Computed values

| Crystal | System | Method | Remark | Result |
|---|---|---|---|---|
| a single Ge adatom on Ag(100) | - | r2SCAN+rVV10 | not checked against measurements | adatom binding energy relative to the free atom (negative = bound) -3.721 eV |
| Mo((CH3)3CN)2Cl2 adsorbed on Mo(110) precovered with 6.8 Cl per nm² | surface cell area 1.75 nm² | optB88-vdW//rev-vdW-DF2 | the same calculation in rev-vdW-DF2 missed its lab check on clean surfaces; a ligand has nearly left the adsorbed molecule | surface binding energy of the adsorbate, E_b (negative if bound) -2.00 eV |
| Ru(cymene)(chd) adsorbed on Ru(10-15) precovered with 5.9 CO per nm² | 1.69 nm² cell, chd: 1,3-cyclohexadiene, cymene: p-cymene | rev-vdW-DF2 | this method missed its lab check on clean surfaces; an adsorbate's ring lies on the surface, and has nearly left its metal | surface binding energy of the adsorbate, E_b (negative if bound) -4.26 eV; change in adsorption energy relative to the clean surface (positive = weaker binding) 1.41 eV |
| β-Si3N4(0001) with 6.0 NH2 and 6.0 NH per nm² | N atom (in C6H18N3Si; bonded to 2 C and Si; one of 3 alike) of the adsorbed product of the step N-H* + SiH(NMe2)3 → N-Si(NMe2)3* + H2, coverage 0.67 per nm² | HSE06 ΔSCF on r2SCAN+rVV10 geometries | its lab check passed, but had no case like this; the product may have lower forms | binding energy E_b of the nitrogen 1s level with respect to the vacuum level of the surface without adsorbates (calibrated to one measured line) 402.57 eV; N 1s core-level shift with respect to the substrate line 2.13 eV |
| 4H-CSi | B_Si–O_C complex, 4H polytype, charge +1, Cs symmetry, local vibrational mode: the highest of 2, mostly of atoms other than the defect's B and O, in a phonon gap | RPBE at r2SCAN's lattice | its lab check passed, but had no case like this | harmonic vibrational frequency 697 cm⁻¹ |
| F-terminated Si(100)-(2×1) (one F per dimer atom) | one impact of a neutral 50 eV Ar atom, θ_i = 0°, aim point 0.1 Å off the centre of the largest gap between the top atoms, impact parameters 1.89 Å to Si (1.2 Å below the top) and 0.15 Å to Si (2.5 Å below the top), T = 0 K, depth zero at the host's topmost atom and positive inward | r2SCAN molecular dynamics | one trajectory, not a mean | distance from the projectile to the nearest atom at 26.2 fs 1.97 Å; distance from the projectile to the nearest atom at 31.1 fs 1.44 Å; distance from the projectile to the nearest atom at 32.3 fs 1.38 Å; distance from the projectile to the nearest atom at 84.7 fs 2.97 Å; distance from the projectile to the nearest atom at 209.9 fs 2.46 Å; distance from the projectile to the nearest atom at 377.9 fs 3.08 Å |
| amorphous Ga-Zn mixed oxide with a molar Ga-to-Zn ratio of 5:1 | Ga atom (bonded to 4 O; 2.91 Å from the defect) at interstitial H (charge -1; as H on metal; nearest metals Zn at 1.7 Å, Ga at 1.7 Å, Zn at 2.5 Å, Ga at 2.9 Å and Ga at 3.1 Å) | DFT-r2SCAN | not checked against measurements; a learned potential made the glass; usually not the lowest form at this charge; without the cell's charged background, about 0.2 eV higher per unit of positive charge; with the core hole its sign may differ | initial-state contribution to the Ga 1s binding energy shift from the average over Ga atoms in the defect-free film -0.17 eV; Ga 1s BE shift (initial state only, same atom, defective minus pristine) -0.23 eV |
| gas-phase abstraction Rh(MeCp)(chd) + O → Rh(cyclo[CH2CHCHCHCHCH])(MeCp) + OH | chd: 1,3-cyclohexadiene | ωB97M-V//ωB97X-D3(BJ) | this method missed its lab check on transition metals' reaction enthalpies | enthalpy of reaction at 298 K -91.5 kJ mol⁻¹; ΔG_rxn (100 °C, 1 bar) -105.3 kJ mol⁻¹; ΔG_rxn (200 °C, 1 bar) -109.1 kJ mol⁻¹; ΔG_rxn (300 °C, 1 bar) -112.9 kJ mol⁻¹; ΔG_rxn (400 °C, 1 bar) -116.8 kJ mol⁻¹ |